Within r²SCAN, the (110) surface of Y2Zn3 (Immm) is found to have a surface energy σ of 1.3 J/m².

The (321) surface of Hg7CdZn8S16 (P1) was studied in r²SCAN, where its surface energy σ equals 0.3 J/m².

the bcc zirconium(310) surface was studied in r²SCAN, where its surface energy σ equals 1.6 J/m². Measurements on Zr (α (hcp), P63/mmc) find a mean surface energy of 1.9 J/m².

The (112) surface of Ti3VMo (P21/m) was studied in r²SCAN, where its surface energy σ equals 2.2 J/m².

Within r²SCAN, the Co4Fe3Ge2(01-12) surface (P-3m1, #164) is found to have a surface energy σ of 2.1 J/m².

Within r²SCAN, the In3Rh2Y3(0001) surface (P-62m, #189) is found to have a surface energy σ of 1.3 J/m².

Within r²SCAN, the (100) surface of Hf3ZrN4 (Pm-3m) is found to have a surface energy σ of 1.6 J/m².

The (0001) surface of η-TiNi3 (P63/mmc) (no spin) was studied in r²SCAN, where its surface energy σ equals 2.4 J/m².

Within r²SCAN, the Zn3CdO4(114) surface (I-42m, #121) is found to have a surface energy σ of 1.3 J/m².

Within r²SCAN, the ReW3Ta6(31-1) surface (P2_1/m, #11) is found to have a surface energy σ of 3.0 J/m².

the IrNi3Ge4(001) surface (Pm, #6) (ISPIN = 1) was studied in r²SCAN, where its surface energy σ equals 1.6 J/m².

Within r²SCAN, the (031) surface of ZrNiIr (Imma) (no spin) is found to have a surface energy σ of 2.3 J/m².

The (01-18) surface of ZnAlSbTe (P3m1) was studied in r²SCAN+rVV10 (remark: may be polar), where its surface energy σ equals 0.6 J/m².

Within r²SCAN, the (103) surface of Zr3TiCu2 (P4mm) is found to have a surface energy σ of 1.8 J/m².

Within r²SCAN, the KTP-type silver titanyl phosphate(011) surface (remark: perhaps lowered by a distortion) is found to have a surface energy σ of 0.9 J/m².

the In2Mg2Te5(22-3) surface (C2, #5) was studied in r²SCAN+rVV10, where its surface energy σ equals 0.5 J/m².

The (10-10) surface of Zn2GaO2N (P63mc) was studied in r²SCAN, where its surface energy σ equals 1.4 J/m².

Within r²SCAN, the AlIn3Eu2(10-13) surface (P3m1, #156) is found to have a surface energy σ of 0.9 J/m².

Within r²SCAN+U+rVV10, the α-iron(III) oxide(0001) surface is found to have a surface energy σ of 1.6 J/m². In the lab, Fe2O3 (R-3c) shows a mean surface energy of 1.35 J/m² (300 K).

Within r²SCAN+rVV10, the (100) surface of Cu2ZnGeTe2S2 (C2) is found to have a surface energy σ of 0.5 J/m².

the AlYSi(001) surface (Cmcm, #63) was studied in r²SCAN, where its surface energy σ equals 1.3 J/m².

Within r²SCAN, the Au17La2(11-20) surface (R-3m, #166) is found to have a surface energy σ of 0.9 J/m².

the Ga8Ag7LiO16(10-2) surface (P1, #1) was studied in r²SCAN, where its surface energy σ equals 1.0 J/m².

The (0001) surface of SiAs2Se4 (R-3m) was studied in r²SCAN+rVV10, where its surface energy σ equals 0.2 J/m².

the In16ZnCd7Br32(10-1) surface (C2/m, #12) was studied in r²SCAN, where its surface energy σ equals 0.1 J/m².

Within r²SCAN, the In2CoFe4(0001) surface (R-3m, #166) is found to have a surface energy σ of 1.1 J/m².

Within r²SCAN+rVV10, the Nb3Sc2Ge3(101) surface (Amm2, #38) is found to have a surface energy σ of 2.1 J/m².

Within r²SCAN, the GaV20Si4C7(100) surface (Cmm2, #35) is found to have a surface energy σ of 2.9 J/m².

Within PBEsol, the Ti5Te(201) surface (C2/m, #12) is found to have a surface energy σ of 1.6 J/m².

the Cu5Pd5Sm2(010) surface (Pmmm, #47) was studied in r²SCAN, where its surface energy σ equals 1.5 J/m².

Within r²SCAN, the (112) surface of CeIrZn2 (Cmcm) is found to have a surface energy σ of 1.1 J/m².

Within r²SCAN, the Zr3Lu4O12(01-2) surface (P-1, #2) is found to have a surface energy σ of 1.1 J/m².